DFT results

[r2SCAN+rVV10] bare CoSi2(111), ending in a Si-Co-Si trilayer, surface Si atom (bonded to 3 Co and 2 Si, and to Cl and Ta of the adsorbate; level with the adsorbate-free surface's top heavy atom) beside reacted TaCl5 (split into Cl3Ta (on Co and Si), Cl (on Si) and Cl (on Co and Si)), coverage 0.91 per nm² (remark: other products may be lower): shortest Si-Co bond distance = 2.19 Å, distance from Si to its farthest bonded Co neighbor = 2.34 Å, length of the shortest silicon–silicon bond = 2.51 Å, longest Si–Si bond length = 2.54 Å, silicon–chlorine bond distance to the adsorbate = 2.19 Å, silicon–tantalum bond distance to the adsorbate = 2.63 Å